First-principles data

- 4H-SiC, Cl substituting for C neighboring vanadium substituting for Si, 4H polytype, charge -1, spin 3/2, on the hexagonal site of C and the hexagonal site of Si, about Cs symmetry, nucleus: C with 4 Si at 1.87 to 1.90 Å, 3.3 Å from the atom with the most spin, mean of 2 alike: DD-PBE0 on HSE06 geometries isotropic HFCC for ¹³C 5.58 MHz, b(¹³C) (where A∥ = a + 2b) 1.07 MHz, Voronoi atomic spin population ρ 0.028 electrons